{"compound": "Mn2As", "space_group": "No. 129", "system": "(101) face, As termination above Mn", "method": "r2SCAN", "surface formation energy [J/m^2]": 1.3}
{"compound": "6H-BaFeO3", "system": "(0001) face, a half-occupied layer of Fe termination above 3 O", "method": "r2SCAN", "surface formation energy [J/m^2]": 1.1}
{"compound": "V8Cr2Ir", "space_group": "C2/m", "system": "(51-1) surface, ending in V8Cr2Ir over V8Cr2Ir", "method": "r2SCAN", "surface formation energy [J/m^2]": 3.0}
{"compound": "Sn3Te2S", "space_group": "No. 71", "system": "(101) face, Sn termination above Te", "method": "r2SCAN+rVV10", "surface formation energy [J/m^2]": 0.4}
{"compound": "Ca2Au", "space_group": "Pnma", "system": "(100) surface, ending in Ca over Ca", "method": "r2SCAN", "surface formation energy [J/m^2]": 0.6}
{"compound": "Co2P3O10", "space_group": "P-1", "system": "(10-1) surface, ending in O over O, P, O and Co", "method": "r2SCAN+U", "surface formation energy [J/m^2]": 0.5}
{"compound": "ordered TiGe1.5Si0.5", "space_group": "No. 51", "system": "(100) face, Ti2Ge3Si termination above Ti2Ge3Si", "method": "r2SCAN", "surface formation energy [J/m^2]": 1.3}
{"compound": "LaCu2Ge2", "space_group": "No. 139", "system": "(101) face, a half-occupied layer of La termination above Cu", "method": "r2SCAN", "surface formation energy [J/m^2]": 1.3}
{"compound": "PtAuIn2", "space_group": "No. 164", "system": "(10-11) face, a half-occupied layer of Pt termination above In", "method": "r2SCAN", "surface formation energy [J/m^2]": 1.1}
{"compound": "CuCo(PO4)2", "space_group": "No. 11", "system": "(010) face, O termination above O and CuCoP2O4", "method": "r2SCAN", "surface formation energy [J/m^2]": 0.5}
{"compound": "TaSe2", "space_group": "No. 166", "system": "(10-110) face, a half-occupied layer of Se termination above Ta", "method": "r2SCAN+rVV10", "surface formation energy [J/m^2]": 0.3}
{"compound": "LaGeS3", "space_group": "P21/c", "system": "(10-2) surface, ending in S over La", "method": "r2SCAN", "surface formation energy [J/m^2]": 0.4}
{"compound": "CeReB4", "space_group": "Pbam", "system": "(211) surface, ending in 4 B over ReB2", "method": "r2SCAN", "surface formation energy [J/m^2]": 2.4}
{"compound": "γ-Si3N4", "space_group": "No. 227", "system": "(100) face, a half-occupied layer of Si termination above Si2N4", "observed": "Si3N4 (phase not stated): mean surface energy 1.8 J/m² (powder, clean, not oxidised)", "method": "r2SCAN", "surface formation energy [J/m^2]": 3.1}
{"compound": "ErMgPd", "space_group": "P-62m", "system": "(10-10) surface, ending in Er over Pd", "method": "r2SCAN", "surface formation energy [J/m^2]": 1.2}
{"compound": "ScZr3N", "space_group": "No. 221", "system": "(110) face, a half-occupied layer of Zr termination above ScZrN", "method": "r2SCAN", "surface formation energy [J/m^2]": 1.9}
{"compound": "Ti5GeSb2", "space_group": "No. 140", "system": "(100) face, Ti termination above Sb", "method": "r2SCAN", "surface formation energy [J/m^2]": 1.5}
{"compound": "La4AsS3", "space_group": "No. 139", "system": "(101) face, a half-occupied layer of LaS termination above LaS and LaAs", "method": "r2SCAN+rVV10", "surface formation energy [J/m^2]": 1.1}
{"compound": "Y3Au", "space_group": "Pnma", "system": "(100) surface, ending in Y over Au", "method": "r2SCAN", "surface formation energy [J/m^2]": 1.1}
{"compound": "BaBi2F8", "space_group": "No. 12", "system": "(001) face, a half-occupied layer of BaF2 termination above F", "method": "r2SCAN", "surface formation energy [J/m^2]": 0.4}
{"compound": "Na2MnP2O7", "space_group": "No. 2", "system": "(100) face, O termination above MnO", "method": "r2SCAN+U", "surface formation energy [J/m^2]": 0.5}
{"compound": "PdZrF6", "space_group": "R-3", "system": "(01-12) surface, ending in F over 2 F", "method": "r2SCAN", "surface formation energy [J/m^2]": 0.4}
{"compound": "Ba2LaCu2TaO8", "space_group": "No. 123", "system": "(103) face, a half-occupied layer of O termination above O", "method": "r2SCAN", "surface formation energy [J/m^2]": 1.0}
{"compound": "RbAlF4", "space_group": "No. 127", "system": "(001) face, a half-occupied layer of Rb termination above F", "method": "r2SCAN", "surface formation energy [J/m^2]": 0.3}